Simulation summary

rhombohedral AlGa$_2$Pd$_4$Sc (R$\bar{3}$m) was studied in DFT-PBEsol, where its C$_{33}$ equals 201.1 GPa, its C$_{44}$ equals 32.48 GPa, its Poisson's ratio from the Hill-averaged bulk and shear moduli equals 0.380, its polycrystalline longitudinal sound velocity equals 4.784 km/s, its polycrystalline shear wave velocity equals 2.103 km/s and its Debye temperature Θ$_D$ from the average sound velocity equals 287.1 K. The (10-10) surface of GdCuCd (P-62m) (12.8 Å film) was studied in DFT-r2SCAN, where its magnetization M equals 2.68 μ_B/atom. Within DFT-HSE06, selenium incorporated on the magnesium sublattice in antifluorite dimagnesium carbide (3.85% Se) (remark: doubtful: the cell's symmetry or starting geometry may have kept it from a lower structure) is found to have a calculated maximum gap around the Fermi energy of 1.310 eV and a calculated energy of the lowest unoccupied state relative to the highest occupied state of 1.310 eV. Tellurium incorporated on the phosphorus sublattice (site 2 of 2) in trigonal As$_2$Ga$_3$P (P3m1) (16.7% Te) was studied in DFT (LDA), where its calculated maximum gap around the Fermi energy equals 0.523 eV and its calculated energy of the lowest unoccupied state relative to the highest occupied state equals 0.000 eV. A neutral Hf-on-Ti antisite in Hf3NbTi2C6 (C2/m) (24-atom cell, from the pure elements) was studied in DFT-r2SCAN, where its E$_f$ equals -0.16 eV. Within DFT-r2SCAN, Sc5HfN6 (C2/m) is found to have a volume of 11.4 A^3/atom. Within DFT-r2SCAN, monoclinic Ba$_5$CaO$_6$ (C2/m) is found to have a calculated VBM–CBM gap of 2.46 eV. Cobalt incorporated on the platinum sublattice in trigonal BPt$_2$Y (P3$_2$12) (1 in 18) was studied in DFT-HSE06, where its calculated energy of the lowest unoccupied state relative to the highest occupied state equals 0.000 eV. Cr3Mn3O8 (C2/m) was studied in DFT (LDA) (remark: not the ground state; doubtful: the moment doesn't fit the electron count, so bands are partly filled on this k-mesh), where its largest atomic spin magnetic moment equals 4.249 μ_B. Within MS-PBEl, the (110) surface plane of tetragonal RuV$_8$ (I4/mmm) (18.8 Å film) is found to have a workfunction of 4.75 eV. A neutral selenium interstitial in orthorhombic S$_5$SeZn$_6$ (C222) (24-atom cell, from the pure elements) was studied in MACE-MPA-0 (machine-learned potential), where its E$_f$ equals 2.58 eV. In experiments on NbO2 (I41/a), the band gap is 0.88 eV. triclinic niobium dioxide (NbO$_2$) (P$\bar{1}$) was studied in DFT-PBEsol, where its calculated VBM–CBM gap equals 0.00 eV. The (100) surface plane of orthorhombic In$_2$IrO$_6$ (Pnnm) (10.0 Å film) was studied in DFT-HSE06, where its calculated VBM–CBM gap equals 0.00 eV. Within DFT (LDA), the (110) surface plane of cubic RuTaV$_2$ (F$\bar{4}$3m) (8.6 Å film) is found to have a workfunction of 4.51 eV. Within HSE12, tetragonal PtTa$_5$W$_4$ (P4/mmm) is found to have a DOS near E$_F$ (about ±0.2 eV) of 0.473 states/eV per atom. Within MACE-MPA-0+D3(BJ) (machine-learned potential), monoclinic calcium metatantalate (CaTa$_2$O$_6$) (C2/m) is found to have an arithmetic mean of the Voigt and Reuss shear moduli of 53.81 GPa, a modulus of elasticity (Hill average) of 136.9 GPa, a Poisson's ratio from the Hill-averaged bulk and shear moduli of 0.272, a polycrystalline longitudinal sound velocity of 5.100 km/s, a polycrystalline shear wave velocity of 2.853 km/s and a Debye temperature Θ$_D$ from the average sound velocity of 393.3 K.